- trigonal In6NP3Sb2 (space group P3m1), -2.4% uniaxial strain along [1-100], other dimensions held: rSCAN (remark: doubtful: the k-mesh, or the interpolation on it, may be too coarse) DOS near EF (about ±0.4 eV) 0.073 states/eV per atom